Simulation summary

4H-SiC (space group P63mc), Mg on Si's site next to N on C's site, 4H polytype, charge +1, spin 1, on the hexagonal site of C and the quasi-cubic site of Si, about Cs symmetry, nucleus: C with 3 Si at 1.85 to 1.87 Å and 1 Mg at 2.13 Å, with the most spin, mean of 2 alike | DD-PBE0 on HSE06 geometries | carbon-13 contact hyperfine coupling 15.0 MHz | b(¹³C) (where A∥ = a + 2b) 19.4 MHz | Voronoi spin population of the atom 0.410 electrons
diamond (C), Al at a substitutional site adjacent to N at a substitutional site (Al_C–N_C), charge -1, spin 1/2, about Cs symmetry, nucleus: C with 4 C at 1.52 to 1.56 Å, 4.17 Å from the atom with the most spin, mean of 2 alike | r²SCAN on HSE06 geometries (remark: in a test radical the isotropic part was over 25% off the all-electron value) | carbon-13 contact hyperfine coupling 14.0 MHz | b(¹³C) (where A∥ = a + 2b) 0.88 MHz